[PBEsol on r2SCAN+rVV10 geometries] isolated slab with 6 metal-atom layers built from bulk ferroelectric Pca21 ZrO2 in the (001) orientation, polarization along the c axis, 1×2 cell, 2 added OH⁻ ions on the positive face and 2 added H⁺ ions on the negative face, 1 Ce_Zr in the 53 Å² cell, dopants in the middle layers (remark: not checked against measurements): Ce solution energy with fluorite CeO2 as the Ce source and monoclinic ZrO2 as the sink = 0.316 eV per Ce
[r2SCAN+rVV10] free-standing (101)-oriented anatase TiO2 film (I41/amd, 6 cation layers thick), 2×1 cell, bare, 1 Ce_Ti per 39 Å² cell, dopants in the second cation layer (remark: not checked against measurements): solution energy (taking up fluorite CeO2 and giving off rutile TiO2) = 2.028 eV per Ce, Δ(E_vac,near − E_vac,far) on doping (faces near to and far from the dopants) = 0.00 eV